{"formula": "amorphous In-Ga-Zn oxide (In:Ga:Zn = 2:3:1)", "case": "O atom (bonded to 2 Ga and 1 Zn; 3.15 Å from the defect) at an O vacancy (charge +2; the missing O was bonded to 1 In and 2 Ga; nearest metals In at 2.2 Å, Ga at 2.2 Å, Ga at 2.3 Å, In at 3.4 Å and Zn at 3.4 Å)", "xc": "r²SCAN", "remark": "such values missed their lab check; a learned potential made the glass", "oxygen-17 quadrupolar coupling C_Q [MHz]": 5.77, "quadrupole asymmetry parameter η": 0.47}
{"formula": "low-density amorphous InGaZnO₄ (5.53 g/cm³)", "case": "O atom (bonded to 1 In and 3 Zn at 1.99 to 2.20 Å), melt-quench model no. 4, without defects", "xc": "LAK on r2SCAN geometries", "remark": "such values missed their lab check; a learned potential made the glass", "oxygen-17 quadrupolar coupling C_Q [MHz]": -1.66}
{"formula": "a-In–Ga–Zn–O with cation ratio In:Ga:Zn = 3:1:2", "case": "O atom (bonded to 2 In and 1 Ga at 1.84 to 2.16 Å), melt-quench model no. 4, without defects", "xc": "r2SCAN with semicore states", "remark": "such values missed their lab check; a learned potential made the glass", "oxygen-17 quadrupolar coupling C_Q [MHz]": 6.13}
{"formula": "a-InZnO (In:Zn = 1:1)", "case": "O atom (bonded to 2 In and 2 Zn; 3.76 Å from the defect) at an O vacancy (charge 0; the missing O was bonded to 1 In and 3 Zn; nearest metals In at 1.5 Å, Zn at 1.7 Å, Zn at 2.4 Å, Zn at 2.4 Å and In at 3.4 Å)", "xc": "LAK on r2SCAN geometries", "remark": "such values missed their lab check; a learned potential made the glass", "oxygen-17 quadrupolar coupling C_Q [MHz]": 3.14}